Calculated properties

rev-vdW-DF2//r2SCAN+rVV10 gives the etch step (*Si)SiH2Cl → *SiH + SiHCl(g) (SiHCl leaving) on Si(111), with one H on each top Si atom (1.15 nm² cell) (remark: r2SCAN+rVV10 missed its lab check on desorption) an overall reaction energy to the desorbed products of 2.26 eV.